* amorphous InGaZnO4 of low density (5.24 g/cm³), Zn atom (bonded to 4 O at 1.90 to 2.10 Å), defect-free, quenched sample 8: LAK on r2SCAN geometries (remark: such values missed their lab check; a learned potential made the glass) ⁶⁷Zn quadrupole coupling constant (C_Q) -23.0 MHz
* amorphous In-Ga-Zn-O (In:Ga:Zn = 1:1:2), Zn atom (bonded to 4 O at 1.88 to 2.04 Å), pristine structure from quench run 3: LAK on r2SCAN geometries (remark: such values missed their lab check; a learned potential made the glass) ⁶⁷Zn quadrupole coupling constant (C_Q) 23.2 MHz
* amorphous In-Ga-Zn-O (In:Ga:Zn = 2:1:1), Zn atom (bonded to 4 O; 3.96 Å from the defect) at an O vacancy holding one H (charge -1; as H on metal; the missing O was bonded to 4 In; nearest metals In at 1.9 Å, In at 2.4 Å, In at 2.7 Å, In at 2.9 Å and In at 3.5 Å): r2SCAN (remark: such values missed their lab check; a learned potential made the glass; it may ionize in a larger cell; metals trap two of the electrons, and in HSE06 such forms are almost never as stable as charge +1) ⁶⁷Zn quadrupole coupling constant (C_Q) 17.6 MHz, η<sub>Q</sub> 0.70
* amorphous In-Ga-Zn-O (In:Ga:Zn = 1:3:6), Zn atom (bonded to 4 O; 3.56 Å from the defect) at an O vacancy (charge +2; the missing O was bonded to 1 Ga and 2 Zn; nearest metals Zn at 1.9 Å, Ga at 2.4 Å, Zn at 2.5 Å, Ga at 2.8 Å and Zn at 3.6 Å): HSE06 on r2SCAN geometries (remark: such values missed their lab check; a learned potential made the glass) ⁶⁷Zn quadrupole coupling constant (C_Q) 28.2 MHz
* amorphous InZnO_x (In/Zn = 1/3), Zn atom (bonded to 4 O; 2.60 Å from the defect) at interstitial H (charge -1; as H on metal; nearest metals Zn at 1.7 Å, Zn at 1.7 Å, Zn at 2.6 Å, Zn at 2.6 Å and Zn at 2.7 Å): HSE06 on r2SCAN geometries (remark: such values missed their lab check; a learned potential made the glass; usually not the lowest form at this charge; the sign means little, as η is near 1) ⁶⁷Zn quadrupole coupling constant (C_Q) -19.3 MHz
* amorphous In-Ga-Zn oxide (In:Ga:Zn = 4:2:3), Zn atom (bonded to 4 O; 3.92 Å from the defect) at an O vacancy holding two H (charge +2; as one H on metal and a hydroxyl; the missing O was bonded to 4 In; nearest metals In at 2.1 Å, In at 2.3 Å, In at 2.6 Å, In at 2.6 Å and In at 3.3 Å): r2SCAN (remark: such values missed their lab check; a learned potential made the glass) ⁶⁷Zn quadrupole coupling constant (C_Q) 16.8 MHz, η<sub>Q</sub> 0.37
* amorphous GaZnO_x (Ga/Zn = 1/1), Zn atom (bonded to 4 O; 2.74 Å from the defect) at an O vacancy (charge 0; the missing O was bonded to 1 Ga and 3 Zn; nearest metals Ga at 1.6 Å, Zn at 1.8 Å, Zn at 2.5 Å, Zn at 2.7 Å and Ga at 3.6 Å): HSE06 on r2SCAN geometries (remark: such values missed their lab check; a learned potential made the glass) ⁶⁷Zn quadrupole coupling constant (C_Q) 25.5 MHz
* amorphous In-Ga-Zn-O (In:Ga:Zn = 2:1:2), Zn atom (bonded to 4 O; to 5 O without the defect; 2.67 Å from the defect) at an O vacancy (charge +2; the missing O was bonded to 2 In and 1 Zn; nearest metals In at 2.1 Å, In at 2.4 Å, Zn at 2.7 Å, Ga at 3.1 Å and Zn at 3.4 Å): LAK on r2SCAN geometries (remark: such values missed their lab check; a learned potential made the glass) ⁶⁷Zn quadrupole coupling constant (C_Q) 13.0 MHz
* amorphous In-Ga-Zn oxide (In:Ga:Zn = 3:1:2), Zn atom (bonded to 4 O at 1.95 to 2.04 Å), defect-free, quenched sample 1: r2SCAN with semicore states (remark: such values missed their lab check; a learned potential made the glass) ⁶⁷Zn quadrupole coupling constant (C_Q) -16.0 MHz
* amorphous In-Zn oxide (In:Zn = 1:1), Zn atom (bonded to 4 O at 1.90 to 2.03 Å), defect-free, quenched sample 1: HSE06 on r2SCAN geometries (remark: such values missed their lab check; a learned potential made the glass) ⁶⁷Zn quadrupole coupling constant (C_Q) -22.7 MHz
* amorphous InZnO_x (In/Zn = 1/5), Zn atom (bonded to 4 O; 2.39 Å from the defect) at interstitial H (charge +1; as a hydroxyl; nearest metals Zn at 2.3 Å, Zn at 2.4 Å, Zn at 2.4 Å, Zn at 2.5 Å and Zn at 2.9 Å): LAK on r2SCAN geometries (remark: such values missed their lab check; a learned potential made the glass; includes a lasting rearrangement of the glass) ⁶⁷Zn quadrupole coupling constant (C_Q) -17.1 MHz
* amorphous InZnO_x (In/Zn = 5/1), Zn atom (bonded to 4 O at 1.95 to 2.13 Å), pristine structure from quench run 1: r2SCAN (remark: such values missed their lab check; a learned potential made the glass) ⁶⁷Zn quadrupole coupling constant (C_Q) 20.0 MHz, η<sub>Q</sub> 0.83
* amorphous In-Ga-Zn-O (In:Ga:Zn = 1:2:1), Zn atom (bonded to 5 O; 3.47 Å from the defect) at an O vacancy holding two H (charge +2; as one H on metal and a hydroxyl; the missing O was bonded to 1 In, 2 Ga and 1 Zn; nearest metals Zn at 1.8 Å, In at 2.0 Å, Ga at 2.4 Å, Ga at 2.8 Å and Ga at 3.2 Å): LAK on r2SCAN geometries (remark: such values missed their lab check; a learned potential made the glass; includes a lasting rearrangement of the glass; the sign means little, as η is near 1) ⁶⁷Zn quadrupole coupling constant (C_Q) -16.5 MHz
* amorphous In-Ga-Zn oxide (In:Ga:Zn = 5:1:3), Zn atom (bonded to 4 O; 2.80 Å from the defect) at interstitial H (charge -1; as H on metal; nearest metals In at 1.8 Å, Ga at 2.0 Å, Ga at 2.6 Å, Zn at 2.8 Å and In at 3.4 Å): LAK on r2SCAN geometries (remark: such values missed their lab check; a learned potential made the glass; usually not the lowest form at this charge) ⁶⁷Zn quadrupole coupling constant (C_Q) 33.6 MHz
* amorphous Ga-Zn oxide (Ga:Zn = 1:5), Zn atom (bonded to 4 O; 2.50 Å from the defect) at interstitial H (charge -1; as a hydroxyl; nearest metals Zn at 2.5 Å, Zn at 2.6 Å, Zn at 2.7 Å, Zn at 3.0 Å and Zn at 3.0 Å): HSE06 on r2SCAN geometries (remark: such values missed their lab check; a learned potential made the glass; it may ionize in a larger cell; metals trap two of the electrons, and in HSE06 such forms are almost never as stable as charge +1; the sign means little, as η is near 1) ⁶⁷Zn quadrupole coupling constant (C_Q) -32.5 MHz
* amorphous InZnO_x (In/Zn = 1/2), Zn atom (bonded to 4 O; 2.40 Å from the defect) at interstitial H (charge -1; as a hydroxyl; nearest metals Zn at 2.4 Å, In at 2.4 Å, In at 2.8 Å, Zn at 3.0 Å and In at 3.0 Å): r2SCAN (remark: such values missed their lab check; a learned potential made the glass; it may ionize in a larger cell; metals trap two of the electrons, and in HSE06 such forms are almost never as stable as charge +1) ⁶⁷Zn quadrupole coupling constant (C_Q) -18.3 MHz, η<sub>Q</sub> 0.54
* amorphous Ga-Zn oxide (Ga:Zn = 1:2), Zn atom (bonded to 4 O; 3.08 Å from the defect) at an O vacancy (charge +2; the missing O was bonded to 1 Ga and 3 Zn; nearest metals Ga at 2.1 Å, Zn at 2.2 Å, Zn at 2.4 Å, Zn at 3.1 Å and Zn at 3.1 Å): LAK on r2SCAN geometries (remark: such values missed their lab check; a learned potential made the glass) ⁶⁷Zn quadrupole coupling constant (C_Q) -24.6 MHz
* amorphous In-Ga-Zn-O (In:Ga:Zn = 5:1:6), Zn atom (bonded to 4 O; 3.24 Å from the defect) at an O vacancy (charge +2; the missing O was bonded to 2 In and 2 Zn; nearest metals Zn at 2.3 Å, In at 2.4 Å, Zn at 2.5 Å, In at 2.6 Å and Zn at 3.0 Å): HSE06 on r2SCAN geometries (remark: such values missed their lab check; a learned potential made the glass) ⁶⁷Zn quadrupole coupling constant (C_Q) 23.3 MHz
* amorphous In-Ga-Zn-O (In:Ga:Zn = 1:1:4), Zn atom (bonded to 4 O at 1.97 to 2.04 Å), pristine structure from quench run 2: HSE06 on r2SCAN geometries (remark: such values missed their lab check; a learned potential made the glass) ⁶⁷Zn quadrupole coupling constant (C_Q) 11.8 MHz
* amorphous In-Ga-Zn-O (In:Ga:Zn = 3:1:1), Zn atom (bonded to 4 O; 2.74 Å from the defect) at an O vacancy (charge +2; the missing O was bonded to 1 In and 3 Zn; nearest metals Zn at 2.2 Å, Zn at 2.6 Å, In at 2.7 Å, Zn at 2.7 Å and Zn at 3.3 Å): HSE06 on r2SCAN geometries (remark: such values missed their lab check; a learned potential made the glass) ⁶⁷Zn quadrupole coupling constant (C_Q) 25.9 MHz